First-principles data

[SevenNet-0 (machine-learned potential)] orthorhombic BaCaHgSb2 (#36) (remark: without LO-TO splitting): ω_max(Γ) = 148 1/cm